Computed values

With ωB97M-V/SMD//B3LYP-D4, we obtain for the aqueous cleavage of the Ga-P bond of Ga(OH)2(H2O)-PH2 (a cluster model of GaP) by water (6 further explicit waters, in pure water, hydrolysis) (remark: this method missed its lab check; in ωB97M-V/SMD it lies below a neighboring minimum, so is no barrier from that side; includes the metal's uptake of water; the metal may hold too few waters) a Gibbs energy of the second transition state relative to the separated reactants (Ga-P breaks, 25 °C) of -4.9 kJ/mol.